Computed values

When GaAs (gallium arsenide) is calculated with DFT-HSE06, the calculated band gap is 1.0 eV. In experiments on it, the band gap is 1.4 eV (300 K).